Computed values

r²SCAN molecular dynamics run on Si(100)-(2×1), with one Cl on each dimer atom, after 6.8 exchanges per nm² of Cl for F, one impact of a neutral 25 eV Ar atom, incident along the normal, on a line that passes 1.31 Å from Si 2.5 Å below the top and 0.63 Å from Si 3.8 Å below the top, slab at 0 K (remark: one trajectory, not a mean) finished: Ar projectile depth at deepest penetration (from the topmost host atom, positive downward) = 3.94 Å, closest-approach distance r_min of the projectile to any fluorine atom = 2.18 Å, closest-approach distance r_min of the projectile to any silicon atom = 1.79 Å, maximum recoil energy E_r,max of Si slab atoms = 3.66 eV, maximum recoil energy E_r,max of F slab atoms = 0.49 eV
r²SCAN molecular dynamics run on clean (100) surface of Si₀.₅Ge₀.₅ with a p(2×2) arrangement of buckled dimers, one impact of a neutral 50 eV Ar atom, incident along the normal, aimed at a point 0.1 Å from the highest atom, which is Ge, on a line that passes 0.09 Å from Ge at the top and 1.84 Å from Ge 1.7 Å below the top, slab at 0 K (remark: the slab is thin for this impact; one trajectory, not a mean) finished: Ar projectile depth at deepest penetration (from the topmost host atom, positive downward) = -1.11 Å